crystal; symmetry; case; method; result
InAl2PAs2; Imm2, no. 44; at 1 GPa; TPSSh; computed Eg (direct) 2.420 eV
rubidium magnesium gold sulfide RbMgAuS2; Cmme, no. 67; -; MVS; computed Eg (direct) 2.753 eV
titanite-type CaGe2O5; C2/c, no. 15; +2% biaxial strain in the (001) plane, other dimensions held; r2SCAN; computed Eg (direct) 3.167 eV
Rb4SSe; P4/mmm, no. 123; +0.5% biaxial strain in the (001) plane; LDA; computed Eg (direct) 1.622 eV
magnesium cadmium selenide MgCd4Se5; R3m, no. 160; -2.4% biaxial strain in the (0001) plane; HISS; "computed Eg (direct) 2.117 eV; E_strain 9.659 meV atom⁻¹; average in-plane stress (tensile positive) -2.334 GPa"
barium lead sulfide BaPbS2; Pm, no. 6; -; HSE06; computed Eg (direct) 1.811 eV
cadmium mercury zinc sulfide CdHg3ZnS5; R3m, no. 160; at 1 GPa; r2SCAN+D3(BJ); computed Eg (direct) 0.383 eV
VRhSn intermetallic; F-43m, no. 216; -; LDA; computed Eg (direct) 0.754 eV
SiGe; Fmmm; -1% biaxial strain in the (001) plane; r2SCANh; computed Eg (direct) 0.788 eV
Zn3PCl2I; Pm, no. 6; -; HSE06; computed Eg (direct) 2.838 eV
Tl3VO4; Imm2; -; evGW@r2SCAN; computed Eg (direct) 4.439 eV
PF5; P6_3/mmc, no. 194; at 0.5 GPa; revM11; computed Eg (direct) 15.74 eV